r²SCAN run on monoclinic Gd3BiO6 (C2/m) finished: calculated band gap = 2.20 eV
r²SCAN run on Ba23HgSb8(BO3)8 (P3m1), (0001) surface (remark: may be polar) finished: surface energy = 0.65 J/m2
r²SCAN run on UZr2C3 (Immm) finished: bulk modulus = 226 GPa
r²SCAN run on rhombohedral NaCaBiWO6(10-17) surface (R3) (remark: perhaps lowered by a distortion) finished: surface energy = 0.80 J/m2
HSE run on Ca2PtTiO6 (P21/c) finished: calculated least direct gap = 2.74 eV, calculated band gap with spin-orbit coupling = 2.61 eV
r²SCAN run on monoclinic V3Ni10Al (C2/m) finished: bulk modulus = 221 GPa
r²SCAN run on cubic Ca2AuBi (Fm-3m) finished: volume = 27.2 Å³/atom
HSE run on monoclinic LiY2AsO6 (P21/c) finished: calculated least direct gap = 6.58 eV, calculated band gap with spin-orbit coupling = 6.39 eV
MS2 run on δ-Pd2Al3 finished: volume = 15.8 Å³/atom
r²SCAN run on tetragonal MnFe5Al2(112) surface (P-4m2) finished: surface energy = 1.78 J/m2
HSE06+D3 run on MnGeSb2 (I-42d) (remark: the magnetic order is undecided) finished: largest atomic moment = 4.38 μB, magnetisation = 0.00 T
HSE run on monoclinic PuO2(SO4) (P21/c) finished: calculated band gap = 2.99 eV